Relaxed structures from a DFT study of these cases, among others:
- the reaction O(surface) + 2 HBr(g) → 2 Br(surface) + H2O(g) on initially bare monoclinic HfO2(-111), after replacing 0.8 O per nm² by 2 Br each
- the reaction O(surface) + Br2(g) → 2 Br(surface) + 1/2 O2(g) on initially bare monoclinic HfO2(-111), after replacing 0.8 O per nm² by 2 Br each
- the reaction O(surface) + 2 HBr(g) → 2 Br(surface) + H2O(g) on initially bare monoclinic HfO2(-111), after replacing 1.5 O per nm² by 2 Br each
- the reaction O(surface) + Br2(g) → 2 Br(surface) + 1/2 O2(g) on initially bare monoclinic HfO2(-111), after replacing 1.5 O per nm² by 2 Br each
- the removal of one surface atom as HfBr4(g) on initially bare monoclinic HfO2(-111), after replacing 1.5 O per nm² by 2 Br each
- the reaction O(surface) + 2 HBr(g) → 2 Br(surface) + H2O(g) on initially bare monoclinic HfO2(-111), after replacing 3.1 O per nm² by 2 Br each
- the reaction O(surface) + Br2(g) → 2 Br(surface) + 1/2 O2(g) on initially bare monoclinic HfO2(-111), after replacing 3.1 O per nm² by 2 Br each
- the removal of one surface atom as HfBr4(g) on initially bare monoclinic HfO2(-111), after replacing 3.1 O per nm² by 2 Br each

They can include metastable forms and reference structures, such as a clean host or a free molecule. Learned potentials proposed many of the starting structures, and made any amorphous part.

The surface at one coverage (Br2Hf36O71), relaxed in r2SCAN+rVV10 with the first 36 atoms held:
109
Lattice="11.8704 0 0 -4.9449 11.0328 0 0 0 28" pbc="T T F"
O 7.925 3.174 2
O 2.319 6.852 2
O -3.286 10.529 2
O 10.59 0.415 2.448
O 4.985 4.093 2.448
O -0.62 7.771 2.448
O 4.385 0.5 2.553
O -1.22 4.177 2.553
O 5.045 7.855 2.553
O 8.164 0.628 2.949
Hf 9.442 2.306 2.904
O 2.559 4.306 2.949
Hf 3.837 5.984 2.904
O -3.046 7.983 2.949
Hf -1.768 9.662 2.904
O 1.771 1.988 3.136
O 8.036 5.665 3.136
O 2.431 9.343 3.136
Hf 3.791 2.556 3.16
Hf -1.815 6.234 3.16
Hf 4.451 9.911 3.16
Hf 6.25 0.095 3.445
Hf 0.579 0.316 3.425
Hf 0.645 3.773 3.445
Hf 6.844 3.994 3.425
Hf 6.91 7.45 3.445
Hf 1.239 7.671 3.425
O 5.826 2.099 3.943
O 0.221 5.776 3.943
O 6.486 9.454 3.943
O -0.571 2.208 4.154
O 5.695 5.886 4.154
O 0.089 9.564 4.154
O 8.513 3.061 4.492
O 2.908 6.738 4.492
O -2.697 10.416 4.492
O 3.736 2.882 5.128
O -1.869 6.592 5.131
O 4.397 10.26 5.121
O 6.632 0.175 5.504
O 1.033 3.865 5.493
O 7.302 7.532 5.5
O 0.218 0.264 5.732
O 6.498 3.947 5.73
O 0.89 7.635 5.735
Hf 5.488 2.026 6.03
Hf -0.127 5.712 6.024
Hf 6.16 9.375 6.039
O 4.221 0.428 6.249
O -1.394 4.113 6.165
O 4.878 7.779 6.166
Hf -0.276 2.248 6.279
Hf 5.985 5.921 6.273
Hf 0.358 9.614 6.321
Hf 8.545 3.554 6.499
Hf 2.943 7.198 6.461
Hf -2.697 10.885 6.503
O 9.659 1.675 6.606
O 4.037 5.352 6.564
O -1.56 9.037 6.59
Hf 8.385 0.098 6.719
Hf 2.76 3.756 6.734
Hf -2.848 7.455 6.768
O 1.766 1.838 7.03
O 8.035 5.524 7.048
O 2.423 9.185 7.049
O 7.228 1.927 7.268
O 1.619 5.613 7.267
O -3.979 9.283 7.278
O 4.533 2.919 7.622
O -1.091 6.561 7.635
O 5.107 10.172 7.613
O -0.222 2.837 8.258
O 6.013 6.405 8.281
O 0.449 10.058 8.407
O 8.825 3.573 8.613
O 3.249 7.267 8.58
O -2.352 10.943 8.63
O 2.431 3.701 8.81
O 3.086 11.024 8.821
O -3.201 7.374 8.857
O 0.141 0.17 9.242
Hf 2.203 9.048 9.185
Hf 1.381 1.8 9.35
Hf 7.601 1.997 9.322
Hf 7.704 5.469 9.345
Hf 2.02 5.683 9.321
Hf -3.579 9.387 9.442
Hf 4.489 3.262 9.582
Hf -1.101 6.905 9.593
O 0.945 7.498 9.63
Hf 5.139 10.609 9.568
O 6.506 3.783 9.657
O 5.685 1.433 9.79
Hf -1.194 3.5 9.855
O 0.14 5.162 9.872
Hf 5.119 7.164 9.881
O 6.369 8.876 9.861
Hf -0.697 10.901 9.875
O -1.529 8.877 9.987
O 9.479 1.603 10.185
O 3.293 1.769 10.246
O 3.89 5.308 10.196
O -2.315 5.36 10.307
O 3.943 9.019 10.281
O 0.285 2.572 10.765
O 6.623 6.292 10.774
Br 1.14 9.982 11.636
Br -3.088 10.563 11.829

The surface at one coverage (Br4Hf36O70), relaxed in r2SCAN+rVV10 with the first 36 atoms held:
110
Lattice="11.8704 0 0 -4.9449 11.0328 0 0 0 28" pbc="T T F"
O 7.925 3.174 2
O 2.319 6.852 2
O -3.286 10.529 2
O 10.59 0.415 2.448
O 4.985 4.093 2.448
O -0.62 7.771 2.448
O 4.385 0.5 2.553
O -1.22 4.177 2.553
O 5.045 7.855 2.553
O 8.164 0.628 2.949
Hf 9.442 2.306 2.904
O 2.559 4.306 2.949
Hf 3.837 5.984 2.904
O -3.046 7.983 2.949
Hf -1.768 9.662 2.904
O 1.771 1.988 3.136
O 8.036 5.665 3.136
O 2.431 9.343 3.136
Hf 3.791 2.556 3.16
Hf -1.815 6.234 3.16
Hf 4.451 9.911 3.16
Hf 6.25 0.095 3.445
Hf 0.579 0.316 3.425
Hf 0.645 3.773 3.445
Hf 6.844 3.994 3.425
Hf 6.91 7.45 3.445
Hf 1.239 7.671 3.425
O 5.826 2.099 3.943
O 0.221 5.776 3.943
O 6.486 9.454 3.943
O -0.571 2.208 4.154
O 5.695 5.886 4.154
O 0.089 9.564 4.154
O 8.513 3.061 4.492
O 2.908 6.738 4.492
O -2.697 10.416 4.492
O 3.733 2.9 5.128
O -1.871 6.596 5.125
O 4.394 10.242 5.118
O 6.633 0.177 5.499
O 1.038 3.862 5.496
O 7.298 7.524 5.506
O 0.222 0.267 5.731
O 6.503 3.965 5.731
O 0.885 7.634 5.733
Hf 5.479 2.035 6.018
Hf -0.111 5.708 6.032
Hf 6.163 9.374 6.038
O -1.388 4.108 6.146
O 4.219 0.43 6.226
O 4.882 7.773 6.222
Hf -0.268 2.25 6.277
Hf 5.971 5.939 6.32
Hf 0.363 9.619 6.314
Hf 8.554 3.536 6.46
Hf 2.92 7.181 6.471
Hf -2.694 10.893 6.504
O 9.659 1.677 6.586
O 4.045 5.359 6.573
O -1.55 9.037 6.595
Hf 8.383 0.101 6.704
Hf -2.836 7.472 6.749
Hf 2.749 3.776 6.765
O 1.774 1.842 7.032
O 2.422 9.182 7.047
O 8.039 5.513 7.056
O 7.232 1.943 7.253
O 1.631 5.619 7.276
O -3.974 9.283 7.27
O 4.529 2.912 7.604
O -1.137 6.518 7.611
O 5.12 10.201 7.59
O -0.221 2.826 8.257
O 6.068 6.398 8.403
O 0.455 10.122 8.383
O 8.857 3.589 8.575
O 3.275 7.285 8.606
O -2.355 10.937 8.622
O 8.034 0.013 8.788
O 2.4 3.699 8.837
O -3.2 7.355 8.852
O 0.158 0.155 9.244
Hf 7.822 5.377 9.191
Hf 2.164 9.075 9.174
Hf 1.409 1.795 9.346
Hf 7.62 1.993 9.309
O 0.881 7.519 9.338
Hf -3.591 9.373 9.442
Hf 2.054 5.691 9.452
Hf 5.153 10.636 9.538
Hf 4.535 3.241 9.552
O 6.573 3.803 9.648
Hf -1.09 6.916 9.558
O 5.732 1.431 9.806
O 6.349 8.828 9.829
Hf -1.151 3.499 9.866
O 0.145 5.178 9.891
O 4.116 5.205 9.9
Hf 4.942 7.23 9.892
Hf -0.697 10.907 9.869
O -1.532 8.88 9.962
O 9.493 1.617 10.164
O 3.313 1.752 10.233
O 3.947 9.101 10.213
O -2.305 5.336 10.274
O 0.312 2.564 10.768
Br 6.765 6.297 11.631
Br 1.098 9.954 11.608
Br -3.104 10.538 11.825
Br 2.697 6.728 11.877

The surface at one coverage (Br8Hf36O68), relaxed in r2SCAN+rVV10 with the first 36 atoms held:
112
Lattice="11.8704 0 0 -4.9449 11.0328 0 0 0 28" pbc="T T F"
O 7.925 3.174 2
O 2.319 6.852 2
O -3.286 10.529 2
O 10.59 0.415 2.448
O 4.985 4.093 2.448
O -0.62 7.771 2.448
O 4.385 0.5 2.553
O -1.22 4.177 2.553
O 5.045 7.855 2.553
O 8.164 0.628 2.949
Hf 9.442 2.306 2.904
O 2.559 4.306 2.949
Hf 3.837 5.984 2.904
O -3.046 7.983 2.949
Hf -1.768 9.662 2.904
O 1.771 1.988 3.136
O 8.036 5.665 3.136
O 2.431 9.343 3.136
Hf 3.791 2.556 3.16
Hf -1.815 6.234 3.16
Hf 4.451 9.911 3.16
Hf 6.25 0.095 3.445
Hf 0.579 0.316 3.425
Hf 0.645 3.773 3.445
Hf 6.844 3.994 3.425
Hf 6.91 7.45 3.445
Hf 1.239 7.671 3.425
O 5.826 2.099 3.943
O 0.221 5.776 3.943
O 6.486 9.454 3.943
O -0.571 2.208 4.154
O 5.695 5.886 4.154
O 0.089 9.564 4.154
O 8.513 3.061 4.492
O 2.908 6.738 4.492
O -2.697 10.416 4.492
O 3.712 2.9 5.111
O -1.881 6.566 5.134
O 4.398 10.245 5.122
O 6.633 0.156 5.499
O 1.013 3.851 5.502
O 7.316 7.513 5.514
O 0.231 0.27 5.725
O 6.503 3.961 5.729
O 0.901 7.647 5.736
Hf 5.468 2.037 6.041
Hf 6.174 9.357 6.02
Hf -0.137 5.727 6.07
O 4.215 0.426 6.233
O 4.89 7.777 6.192
Hf -0.28 2.254 6.283
O -1.38 4.087 6.283
Hf 5.983 5.933 6.31
Hf 0.375 9.617 6.306
O 9.671 1.654 6.535
Hf 8.533 3.47 6.489
O 4.05 5.379 6.544
Hf 2.932 7.199 6.456
O -1.564 9.049 6.544
Hf -2.688 10.866 6.457
Hf 8.381 0.111 6.729
Hf 2.763 3.813 6.728
Hf -2.794 7.46 6.791
O 1.749 1.84 7.046
O 8.071 5.467 7.075
O 2.468 9.203 7.065
O 7.235 1.915 7.215
O 1.644 5.632 7.261
O -3.971 9.293 7.288
O 4.436 2.928 7.55
O -1.122 6.564 7.629
O 5.161 10.188 7.585
O -0.273 2.635 8.4
O 6.055 6.457 8.361
O 0.465 10.013 8.351
O 3.256 7.271 8.584
O -2.408 10.976 8.581
O 8.881 3.374 8.687
O 2.363 3.679 8.827
O 8.162 0.123 8.856
O -3.228 7.349 8.887
O 6.448 3.836 9.129
Hf 7.756 5.38 9.136
Hf 1.512 1.711 9.173
Hf 2.138 9.047 9.168
O 5.546 1.332 9.264
Hf 7.365 1.995 9.416
Hf 2.05 5.704 9.423
O 0.897 7.503 9.412
Hf -3.574 9.355 9.443
O 0.176 0.169 9.456
Hf 5.215 10.459 9.526
Hf 4.468 3.247 9.554
O 0.111 5.13 9.658
Hf -1.105 6.97 9.748
O -1.526 8.948 9.74
Hf -1.201 3.674 9.825
O 4.092 5.207 9.821
O 6.354 8.776 9.808
Hf -0.719 10.885 9.824
Hf 4.913 7.175 9.894
O 3.277 1.702 10.219
O -2.364 5.293 10.151
O 3.941 9.037 10.203
Br 9.399 1.523 11.278
Br 1.167 10.081 11.52
Br 0.63 2.813 11.576
Br 6.775 6.242 11.56
Br 6.077 2.73 11.853
Br 2.783 6.699 11.854
Br -2.925 10.357 11.852
Br -0.928 6.995 12.311

The surface at one coverage (Br14Hf36O65), relaxed in r2SCAN+rVV10 with the first 36 atoms held:
115
Lattice="11.8704 0 0 -4.9449 11.0328 0 0 0 28" pbc="T T F"
O 7.925 3.174 2
O 2.319 6.852 2
O -3.286 10.529 2
O 10.59 0.415 2.448
O 4.985 4.093 2.448
O -0.62 7.771 2.448
O 4.385 0.5 2.553
O -1.22 4.177 2.553
O 5.045 7.855 2.553
O 8.164 0.628 2.949
Hf 9.442 2.306 2.904
O 2.559 4.306 2.949
Hf 3.837 5.984 2.904
O -3.046 7.983 2.949
Hf -1.768 9.662 2.904
O 1.771 1.988 3.136
O 8.036 5.665 3.136
O 2.431 9.343 3.136
Hf 3.791 2.556 3.16
Hf -1.815 6.234 3.16
Hf 4.451 9.911 3.16
Hf 6.25 0.095 3.445
Hf 0.579 0.316 3.425
Hf 0.645 3.773 3.445
Hf 6.844 3.994 3.425
Hf 6.91 7.45 3.445
Hf 1.239 7.671 3.425
O 5.826 2.099 3.943
O 0.221 5.776 3.943
O 6.486 9.454 3.943
O -0.571 2.208 4.154
O 5.695 5.886 4.154
O 0.089 9.564 4.154
O 8.513 3.061 4.492
O 2.908 6.738 4.492
O -2.697 10.416 4.492
O 3.727 2.95 5.083
O -1.866 6.604 5.128
O 4.391 10.246 5.134
O 6.676 0.112 5.493
O 1.003 3.874 5.511
O 7.302 7.529 5.506
O 0.232 0.297 5.732
O 0.9 7.644 5.698
O 6.506 3.967 5.756
O 4.197 0.393 6.016
Hf -0.129 5.708 6.042
Hf 5.449 2.023 6.074
Hf 6.172 9.407 6.062
O 4.879 7.801 6.236
Hf 0.376 9.612 6.192
Hf -0.276 2.293 6.296
O -1.413 4.117 6.281
Hf 5.984 5.949 6.282
Hf 8.502 3.489 6.479
Hf 2.938 7.186 6.474
Hf -2.673 10.923 6.483
O 9.651 1.696 6.587
O 4.069 5.39 6.596
Hf 8.422 0.089 6.748
Hf -2.805 7.5 6.75
O -1.512 9.074 6.66
Hf 2.874 3.74 6.797
O 1.735 1.885 7.017
O 8.049 5.533 7.061
O 2.36 9.158 7.154
O 7.246 1.891 7.262
O 1.621 5.658 7.256
O -3.957 9.296 7.262
O 4.389 2.725 7.519
O -1.115 6.583 7.631
O 5.201 10.267 7.631
O -0.209 2.732 8.404
O 6.053 6.449 8.368
O 2.423 0.02 8.556
O 8.67 3.61 8.679
O 3.306 7.169 8.665
Br 0.337 10.807 8.739
O 2.359 3.733 8.893
O -3.181 7.426 8.853
O 3.202 10.979 8.873
Hf 7.79 5.488 9.14
Hf 1.547 1.783 9.159
Hf 1.862 5.633 9.326
Hf 2.253 9.011 9.271
Hf 7.686 1.852 9.426
O 0.848 7.565 9.413
Hf -3.551 9.502 9.431
O 0.224 0.254 9.617
Hf -1.149 6.983 9.659
O 6.374 8.876 9.686
Hf 5.204 10.68 9.712
Br 5.845 3.743 9.822
O 0.023 5.174 9.778
O 9.655 1.686 9.922
Hf -1.343 3.571 9.886
Hf 5.08 7.367 9.856
O -2.358 5.388 10.155
O -1.665 8.944 10.205
O 3.984 9.022 10.255
O 7.178 1.377 11.237
Br 3.565 1.179 11.265
Br 0.585 2.723 11.543
Br 3.323 5.911 11.515
Br 6.845 6.444 11.584
Br 1.458 9.548 11.863
Hf -1.188 9.665 12.082
Br -3.774 9.668 12.241
Br -0.928 7.035 12.464
Br 4.957 10.988 12.451
Br 9.351 3.662 12.646
Hf 7.752 1.675 13.032
Br 5.869 3.181 13.679
Br -1.001 10.196 14.502
Br 7.601 0.24 15.08

The surface at one coverage (Br18Hf36O63), relaxed in r2SCAN+rVV10 with the first 36 atoms held:
117
Lattice="11.8704 0 0 -4.9449 11.0328 0 0 0 28" pbc="T T F"
O 7.925 3.174 2
O 2.319 6.852 2
O -3.286 10.529 2
O 10.59 0.415 2.448
O 4.985 4.093 2.448
O -0.62 7.771 2.448
O 4.385 0.5 2.553
O -1.22 4.177 2.553
O 5.045 7.855 2.553
O 8.164 0.628 2.949
Hf 9.442 2.306 2.904
O 2.559 4.306 2.949
Hf 3.837 5.984 2.904
O -3.046 7.983 2.949
Hf -1.768 9.662 2.904
O 1.771 1.988 3.136
O 8.036 5.665 3.136
O 2.431 9.343 3.136
Hf 3.791 2.556 3.16
Hf -1.815 6.234 3.16
Hf 4.451 9.911 3.16
Hf 6.25 0.095 3.445
Hf 0.579 0.316 3.425
Hf 0.645 3.773 3.445
Hf 6.844 3.994 3.425
Hf 6.91 7.45 3.445
Hf 1.239 7.671 3.425
O 5.826 2.099 3.943
O 0.221 5.776 3.943
O 6.486 9.454 3.943
O -0.571 2.208 4.154
O 5.695 5.886 4.154
O 0.089 9.564 4.154
O 8.513 3.061 4.492
O 2.908 6.738 4.492
O -2.697 10.416 4.492
O 3.737 2.942 5.123
O -1.848 6.58 5.125
O 4.362 10.265 5.149
O 6.643 0.076 5.475
O 1.059 3.867 5.499
O 7.28 7.52 5.494
O 0.221 0.277 5.743
O 6.479 3.978 5.737
O 0.94 7.656 5.739
Hf 5.509 2.02 6.04
O 4.205 0.432 6.108
Hf -0.117 5.688 6.054
Hf 6.1 9.414 6.081
O -1.349 4.093 6.231
Hf 0.375 9.608 6.212
Hf -0.285 2.271 6.288
Hf 6 5.938 6.281
O 4.857 7.797 6.251
O 9.685 1.665 6.506
Hf 8.507 3.456 6.508
Hf 2.934 7.195 6.497
Hf -2.68 10.906 6.451
O 4.056 5.376 6.591
O -1.552 9.064 6.559
Hf -2.801 7.461 6.724
Hf 8.409 0.147 6.771
Hf 2.809 3.763 6.753
O 1.749 1.883 7.01
O 7.263 1.889 7.035
O 8.06 5.524 7.021
O -4.007 9.246 7.215
O 1.649 5.587 7.297
O 2.361 9.244 7.269
O -1.06 6.6 7.612
O 4.499 2.806 7.66
O 5.097 10.249 7.721
O 6.111 6.406 8.349
O -0.337 2.482 8.448
O 9.014 3.665 8.533
O -2.603 10.969 8.506
O 3.211 7.18 8.632
O -3.023 7.46 8.826
Br 0.154 10.48 8.794
O 2.381 3.585 8.887
Hf 1.434 1.677 9.142
Hf 7.81 5.295 9.112
O 6.514 3.853 9.345
Hf -3.659 9.396 9.283
Hf 2.005 5.584 9.406
Hf 2.17 8.924 9.399
O 0.028 5.06 9.529
O 0.888 7.435 9.531
Br 8.067 0.761 9.56
Hf 4.695 3.335 9.62
O 0.232 0.103 9.743
Hf -1.102 6.862 9.672
O 6.392 8.675 9.718
O 4.096 5.172 9.776
Hf 4.968 7.094 9.846
Hf -1.354 3.646 9.869
Hf 5.312 10.383 9.932
O -2.351 5.418 10.235
O 3.983 8.867 10.212
Br 3.431 1.342 10.913
Br -2.101 8.959 11.292
Br 0.51 2.71 11.533
Br 6.863 6.338 11.585
Br 1.396 9.697 11.88
Br 8.975 3.045 12.037
Br 3.006 6.422 11.962
Br 5.472 3.167 12.312
Br -0.342 6.359 12.333
Br 5.408 10.739 12.407
Hf 1.358 7.769 13.929
Hf 7.25 4.238 13.963
Br 9.027 5.794 14.651
Br 3.408 8.813 14.824
Br 5.389 5.437 15.044
Br -0.436 9.085 14.984
Br 1.412 5.719 15.307
Br 7.546 2.284 15.392

The surface at one coverage (Br18Hf36O63), relaxed in r2SCAN+rVV10 with the first 36 atoms held:
117
Lattice="11.8704 0 0 -4.9449 11.0328 0 0 0 28" pbc="T T F"
O 7.925 3.174 2
O 2.319 6.852 2
O -3.286 10.529 2
O 10.59 0.415 2.448
O 4.985 4.093 2.448
O -0.62 7.771 2.448
O 4.385 0.5 2.553
O -1.22 4.177 2.553
O 5.045 7.855 2.553
O 8.164 0.628 2.949
Hf 9.442 2.306 2.904
O 2.559 4.306 2.949
Hf 3.837 5.984 2.904
O -3.046 7.983 2.949
Hf -1.768 9.662 2.904
O 1.771 1.988 3.136
O 8.036 5.665 3.136
O 2.431 9.343 3.136
Hf 3.791 2.556 3.16
Hf -1.815 6.234 3.16
Hf 4.451 9.911 3.16
Hf 6.25 0.095 3.445
Hf 0.579 0.316 3.425
Hf 0.645 3.773 3.445
Hf 6.844 3.994 3.425
Hf 6.91 7.45 3.445
Hf 1.239 7.671 3.425
O 5.826 2.099 3.943
O 0.221 5.776 3.943
O 6.486 9.454 3.943
O -0.571 2.208 4.154
O 5.695 5.886 4.154
O 0.089 9.564 4.154
O 8.513 3.061 4.492
O 2.908 6.738 4.492
O -2.697 10.416 4.492
O 3.712 2.88 5.145
O -1.87 6.611 5.079
O 4.397 10.265 5.122
O 6.636 0.171 5.497
O 1.074 3.79 5.513
O 7.259 7.546 5.511
O 0.243 0.296 5.687
O 6.483 3.97 5.732
O 0.915 7.637 5.773
Hf 5.484 2.055 6.048
Hf 6.142 9.38 6.035
O -1.387 4.068 6.065
Hf -0.15 5.706 6.083
O 4.22 0.443 6.242
Hf -0.284 2.251 6.209
Hf 5.992 5.957 6.318
O 4.849 7.794 6.304
Hf 0.382 9.626 6.282
Hf 8.538 3.586 6.465
Hf 2.907 7.157 6.485
Hf -2.666 10.871 6.471
O 9.68 1.724 6.617
O 4.018 5.361 6.57
O -1.525 9.07 6.6
Hf 8.415 0.146 6.727
Hf 2.803 3.749 6.792
Hf -2.734 7.41 6.781
O 8.021 5.558 6.995
O 2.454 9.222 7.074
O 1.688 1.789 7.196
O 7.226 1.929 7.228
O -3.963 9.352 7.214
O 1.621 5.54 7.352
O -1.205 6.418 7.516
O 5.171 10.303 7.597
O 4.525 2.905 7.661
O 6.016 6.305 8.387
O 0.473 10.164 8.372
O 8.655 3.662 8.527
O 3.041 7.28 8.671
O -2.303 10.824 8.689
O 8.118 0.128 8.844
O -3.297 7.408 8.818
Br -0.444 3.239 8.881
O 2.465 3.607 8.929
Hf 2.192 9.181 9.145
Hf 7.84 5.449 9.207
Hf 1.581 1.615 9.343
Hf 7.542 2.167 9.305
Hf -3.752 9.277 9.279
O 0.192 0.148 9.42
Hf 2.084 5.553 9.46
O 6.241 8.783 9.491
Hf 5.165 10.579 9.635
O 5.703 1.506 9.724
O 6.485 3.89 9.698
Hf 4.517 3.306 9.758
Br 0.248 7.449 9.798
O 4.015 5.301 9.872
Hf 4.91 7.22 9.858
Hf -0.536 11.014 9.874
O 3.926 9.089 10.107
O 3.338 1.641 10.271
Br -2.226 5.267 11.026
Br 9.222 1.638 11.236
Br -2.188 9.316 11.419
Br 6.677 6.432 11.552
Br 1.265 10.182 11.598
Br 1.116 4.726 11.749
Br 0.964 1.546 12.109
Br 3.3 7.257 12.1
Br 5.885 9.848 12.379
Br 4.538 3.534 12.48
Hf -3.842 10.522 13.868
Hf 2.849 5.294 13.96
Br 3.465 0.108 14.374
Br 8.201 8.144 14.537
Br 1.118 6.888 14.758
Br 4.835 6.04 15.206
Br 2.056 3.38 15.273
Br -0.175 0.455 15.703
